Simulation summary

strontium gold zinc silicide (SrAuZnSi<sub>2</sub>) (I-4m2, No. 119), (100) slab, 8.5 Å thick film
functional: N12
average DOS within approximately ±0.2 eV of the Fermi level: 0.358 states/eV per atom

lanthanum copper nickel germanide (LaCuNiGe<sub>2</sub>) (P4/nmm, No. 129), (100) slab, 4.2 Å thick film
functional: HSE06
average DOS within approximately ±0.2 eV of the Fermi level: 0.322 states/eV per atom

Y<sub>2</sub>Pd<sub>2</sub>In intermetallic (P4/mbm, No. 127), (100) slab, 7.7 Å thick film
functional: r2SCAN+SOC
average DOS within approximately ±0.2 eV of the Fermi level: 0.611 states/eV per atom

TiZnGa intermetallic (P-6m2, No. 187)
functional: TM
average DOS within approximately ±0.2 eV of the Fermi level: 0.423 states/eV per atom
avg. Fermi velocity v<sub>F</sub>: 3.551 10⁵ m/s